Formula  Symmetry  Case  Functional  Incompressibility [GPa]  expt.
NbRu$_{2}$Al  Fm-3m  -  PET-OMAD-S (machine-learned potential)  230  -
ordered NaI$_{0.5}$Br$_{0.5}$  P4/mmm  -  PET-OMAD-S (machine-learned potential)  18  -
BN  F-43m  +0.5% biaxial strain in the (001) plane  PBEsol  375  unstrained BN (cubic, F-43m): bulk modulus = 369 GPa
Ta3HfC4  Pm-3m  -  r2SCAN  317  -
Heusler HfNi$_{2}$Al  Fm-3m  -  PBEsol  175  -
Ti$_{2}$CuGa  I4/mmm  -  MACE-MPA-0 (machine-learned potential)  109  -
ZrCoAs  F-43m  -  r2SCAN  164  -
TiCuAl  I4mm  -  LDA  144  -
GaBAsSb  R3m  -  MACE-MPA-0 (machine-learned potential)  72  -
TlCl  Fm-3m  on the lattice of CsCl  PET-OMAD-S (machine-learned potential)  5  unstrained TlCl (Pm-3m): bulk modulus = 23.8 GPa
InB$_{3}$N$_{4}$  P-43m  +0.75% biaxial strain in the (001) plane  PBEsol  268  -
NbIr  P4/mmm  -  PET-OMAD-S (machine-learned potential)  253  bulk modulus = 301 GPa (CuAu type)